{"formula": "Ba4Zr3O9(TeO3)", "sg": "#160", "xc": "r2SCANh", "atomic volume [Å³/atom]": 15.2}